DFT results

Compound; Case; Method; d(As–Si) at the TS (bond formed) [Å]; d(H–Si) at the TS (bond formed) [Å]; d(As–H) at the TS (bond cleaved) [Å]; Lower bound on the imaginary frequency of the transition state [1/cm]
bare Si(001)-2×1 surface with one Ge atom occupying the closest equivalent top-layer position that has no bond to the site; reaction AsH3(g) → AsH2* + H* (dissociative adsorption) at the two atoms of one dimer (bare Si and bare Si), surface supercell of 2.36 nm²; r2SCAN+rVV10; 2.40; 2.14; 1.64; 848
clean Si(001)-(2×1) surface, ε_xx = ε_yy = −3.0%; reaction AsH3(g) → AsH2* + H* (dissociative adsorption) at the two atoms of one dimer (bare Si and bare Si), surface supercell of 2.22 nm²; r2SCAN+rVV10; 2.40; 2.11; 1.65; 866